## GaAlInB2N5 (space group Cm), -1.6% biaxial strain in the (001) plane
r²SCAN results
lowest optical phonon at the zone centre (negative if imaginary): 114.8 cm⁻¹
mean electronic relative permittivity: 5.465
long-wavelength refractive index (mean over directions): 2.338

## tetragonal Cs₂SCl₄IBr (space group I4mm)
r²SCAN results
lowest optical phonon at the zone centre (negative if imaginary): 38.18 cm⁻¹